Computed values

The vacancy-Sn pair (V_O–Sn_Hf) in m-HfO₂ (O site with 3 Hf ligands, mean bond length 2.08 Å, net spin moment 0 μB when the charge is +2 and 1 μB when it is +1, metastable geometry at charge +1) was studied in DD-r2SCAN (remark: one charge is never the lowest (negative U); the host also self-traps holes; such barriers missed their lab check, and real ones can be far lower), where its classical barrier to hole trapping by the defect in charge state +1, from configuration-coordinate curves equals 1.04 eV and its hole capture barrier from Marcus theory (initial charge state +1) equals 0.75 eV.